{"formula": "SbAl4PAs4", "sg": "Imm2", "case": "at 8 GPa", "xc": "r2SCAN", "d_max from Sb to its first coordination shell [Å]": 2.716, "ΔV/V_0 [%]": -9.488}
{"formula": "BaSbAs", "sg": "P21/m", "case": "-1% uniaxial strain along [001]", "xc": "r2SCAN", "d_max from Sb to its first coordination shell [Å]": 2.898, "mean transverse strain ε_trans [%]": 0.267}
{"formula": "Nb8Co4SnSb3", "sg": "Cm", "case": "-3.6% biaxial strain in the (100) plane", "xc": "r2SCAN", "d_max from Sb to its first coordination shell [Å]": 2.965, "ε_zz (z normal to the (100) plane) [%]": 4.544}
{"formula": "chalcostibite CuSbS2", "sg": "Pnma", "xc": "HSE06", "d_max from Sb to its first coordination shell [Å]": 2.566}
{"formula": "In5P2Bi2Sb", "sg": "C2", "case": "+1.5% biaxial strain in the (001) plane", "xc": "r2SCAN", "d_max from Sb to its first coordination shell [Å]": 2.859, "ε_zz (z normal to the (001) plane) [%]": -1.431}
{"formula": "SbAs3Se6", "sg": "P21/m", "case": "+0.8% uniaxial strain along [100]", "xc": "HSE06+D3", "d_max from Sb to its first coordination shell [Å]": 2.657, "mean transverse strain ε_trans [%]": -0.286}
{"formula": "In3Al2PSb4", "sg": "C2", "case": "-1.5% biaxial strain in the (001) plane", "xc": "HSE06", "d_max from Sb to its first coordination shell [Å]": 2.810, "ε_zz (z normal to the (001) plane) [%]": 1.236}
{"formula": "K2Sb2SSe3", "sg": "P1", "case": "at 4 GPa", "xc": "HSE06", "d_max from Sb to its first coordination shell [Å]": 2.868, "ΔV/V_0 [%]": -18.99}
{"formula": "NaSbS2", "sg": "C2/m", "case": "-1.5% biaxial strain in the (001) plane", "xc": "r2SCAN", "d_max from Sb to its first coordination shell [Å]": 2.822, "ε_zz (z normal to the (001) plane) [%]": 0.884}
{"formula": "In2GaAlSb4", "sg": "Amm2", "xc": "r2SCAN", "d_max from Sb to its first coordination shell [Å]": 2.817}
{"formula": "Cr4SbP7", "sg": "P1", "case": "at 10 GPa", "xc": "r2SCAN", "d_max from Sb to its first coordination shell [Å]": 2.646, "ΔV/V_0 [%]": -5.400}
{"formula": "Pb3Sb2O8", "sg": "C2/m", "case": "-1.5% biaxial strain in the (001) plane", "xc": "r2SCAN+rVV10", "d_max from Sb to its first coordination shell [Å]": 1.920, "ε_zz (z normal to the (001) plane) [%]": 1.950}
{"formula": "AgSbSe", "sg": "Pnma", "case": "-1.6% uniaxial strain along [001]", "xc": "HSE06", "d_max from Sb to its first coordination shell [Å]": 2.886}
{"formula": "Ga7AlAs2Sb6", "sg": "Pm", "case": "+1.6% biaxial strain in the (001) plane", "xc": "r2SCAN", "d_max from Sb to its first coordination shell [Å]": 2.699, "ε_zz (z normal to the (001) plane) [%]": -1.382}
{"formula": "MoPSb", "sg": "Cmc21", "case": "-2.4% biaxial strain in the (100) plane", "xc": "r2SCAN", "d_max from Sb to its first coordination shell [Å]": 2.763, "ε_zz (z normal to the (100) plane) [%]": 1.855}
{"formula": "Cu6GaSb", "sg": "Pmm2", "xc": "r2SCAN", "d_max from Sb to its first coordination shell [Å]": 2.750}
{"formula": "Mg2SbAs3", "sg": "Cmc21", "case": "at 1.5 GPa", "xc": "HSE06", "d_max from Sb to its first coordination shell [Å]": 2.634, "ΔV/V_0 [%]": -2.809}
{"formula": "InGa3PSb3", "sg": "Amm2", "case": "-3% biaxial strain in the (100) plane", "xc": "r2SCAN", "d_max from Sb to its first coordination shell [Å]": 2.761, "ε_zz (z normal to the (100) plane) [%]": 1.949}
{"formula": "Al3BAs3Sb", "sg": "Amm2", "xc": "HSE06", "d_max from Sb to its first coordination shell [Å]": 2.651}
{"formula": "InGaAlSb3", "sg": "Cm", "case": "+1.5% uniaxial strain along [001]", "xc": "HSE06", "d_max from Sb to its first coordination shell [Å]": 2.837, "mean transverse strain ε_trans [%]": -0.464}
{"formula": "SbSe2", "sg": "C2/m", "case": "+1% biaxial strain in the (001) plane", "xc": "HSE06+D3", "d_max from Sb to its first coordination shell [Å]": 2.890, "ε_zz (z normal to the (001) plane) [%]": -0.577}
{"formula": "Sb4As2TeS3", "sg": "Cm", "case": "+0.8% uniaxial strain along [010]", "xc": "HSE06+D3", "d_max from Sb to its first coordination shell [Å]": 2.817, "mean transverse strain ε_trans [%]": -0.319}
{"formula": "Al3In3P2N3Sb", "sg": "Pmm2", "xc": "r2SCAN", "d_max from Sb to its first coordination shell [Å]": 2.712}
{"formula": "Sb2S7", "sg": "P-1", "case": "-3% biaxial strain in the (001) plane", "xc": "r2SCAN+D3(BJ)", "d_max from Sb to its first coordination shell [Å]": 2.577}